Simulation summary

At the WC level, ordered Sr₀.₈Ba₀.₂S (I4/mmm) shows an electron band mass of 0.44 m0.
According to r2SCAN, BaSrIn4O8 (P1) has an electron band mass of 0.28 m0.
At the HSE06 level, Bi₃NbO₇ (C222₁) shows an electron band mass of 0.61 m0.
According to rVV10, C₄H₅BrN₂O (P-1) ((001) plane strained biaxially by -3%) (remark: doubtful) has an electron band mass of 3.27 m0.
At the r2SCAN+rVV10 level, SnSi4O9 (C2) (remark: doubtful) shows an electron band mass of 1.41 m0.
At the rVV10 level, C₆H₄F₈N₂O₆ (P-1) (P = 0.5 GPa) (remark: doubtful) shows an electron band mass of 7.04 m0.
At the r2SCAN level, CuGaSi2O6 (R3) (+2% biaxial strain in the (0001) plane, other dimensions held) shows an electron band mass of 0.35 m0.
At the HSE06 level, GaB₂N₂As (Fmm2) (with the lattice vectors of AlB₂N₂As) shows an electron band mass of 0.33 m0.
At the PBEsol level, ordered Mg₀.₅Zn₀.₅Se₀.₅Te₀.₅ (Cc) shows an electron band mass of 0.13 m0.
According to r2SCAN+D4, Ga2Te2ClBr (P-1) (P-1 order with 50% unlike pairs) has an electron band mass of 0.35 m0.
According to r2SCAN+D4, C12H6N2O2S (P21/c) has an electron band mass of 5.66 m0.
At the MS-B86bl level, BaTa₂Se₂S₄ (Cm) (P = 0.5 GPa) shows an electron band mass of 0.99 m0.
According to LDA, PbSnS₂ (Amm2) ((001) plane strained biaxially by +1%) (remark: doubtful) has an electron band mass of 0.20 m0.
According to PBEsol, FrAgCu₂S₂ (C2/c) (P-1 configuration) (remark: doubtful) has an electron band mass of 0.45 m0.
According to WC, Li₉NSe₃ (Pm-3m) has an electron band mass of 0.34 m0.
At the r2SCAN level, KNaPo (P4/nmm) shows an electron band mass of 0.19 m0.
At the SCAN+rVV10 level, AgAlPbSe₄ (I-4) shows an electron band mass of 0.15 m0.
According to HSE06, Na₂ZnBr₄ (Cmmm) has an electron band mass of 0.38 m0.
According to PBEsol, BaBF5 (Pmn21) (+1.5% biaxial strain in the (001) plane, other dimensions held) has an electron band mass of 0.57 m0.
According to HSE06, PbZnTe2 (I-42d) has an electron band mass of 0.42 m0.
At the LMBJ level, CsAuF6 (R-3) (remark: doubtful) shows an electron band mass of 8.06 m0.
At the r2SCAN level, Ruddlesden–Popper Sr₄Ti₃O₁₀ shows an electron band mass of 0.66 m0.
According to TM, IrSbS (P2₁/c) has an electron band mass of 0.74 m0.
At the vdW-DF2 level, CaHfSiGeO₇ (P1) shows an electron band mass of 0.51 m0.